formula & space group & theory & remark & E_mix (ref. PtPd₃Ni₄ and FePd₃Ni₄, both I4/mmm) [meV per atom] \\
\hline
FePtPd₆Ni₈ & Cmmm, orthorhombic & HSE06 & doubtful: it includes the strain energy of another functional's geometry & -35.79 \\